Simulation summary

* tetragonal scandium tantalate (P-4m2): rev-vdW-DF2 (remark: doubtful) electron effective mass m* 0.68 m0
* monoclinic LuO7Si2Y (C2/m): r²SCAN V/N 12.8 A^3/atom
* TiSi2 (Fm-3m): PBE (remark: doubtful: the cell is unstable against strain in DFT) stiffness matrix element C11 1.83 GPa, stiffness matrix element C12 121.8 GPa, stiffness matrix element C44 -34.98 GPa
* tetragonal C4Cr4Tm (P42/n): PBE cell length a 6.927 angstrom, c 3.807 angstrom
* Fe2SnSi (P-6m2): LDA density of states within about 0.4 eV of the Fermi energy 0.922 states/eV per atom, spin polarization P close to the Fermi level -56.53 %, largest on-site spin moment 1.250 μB
* beta-Mg3As2 (P-3m1): r²SCAN bulk elastic modulus 59 GPa
* tetragonal Mn4O8SiSn (I-4m2): PBE+U V/N 11.9 A^3/atom
* Li8VO6 (R-3), at 2.5 GPa: PBEsol density of states within about 0.4 eV of the Fermi energy 0.260 states/eV per atom, spin polarization P close to the Fermi level 99.02 %, largest on-site spin moment 0.954 μB
* monoclinic ordered Mg0.875Zn0.125O (P2/m): mBJ electron effective mass m* 0.44 m0
* 3C-silicon carbide, +2.25% (110) biaxial strain, out-of-plane dimension fixed: EDIP (force field) E_strain 18.14 meV per atom, avg. in-plane stress (+ = tension) 12.12 GPa
* HgGaAlTe4 (I-4): PBEsol volumetric mass density 6.070 g cm⁻³, mean distance to the closest neighbouring atom 2.662 angstrom, cell length a 6.102 angstrom, c 11.87 angstrom, mean bond length between the Ga site and its 4 nearest neighbours 2.646 angstrom
* Zr9Nb (P-6m2), at 10 GPa: PBEsol density of states within about 0.2 eV of the Fermi energy 1.188 states/eV per atom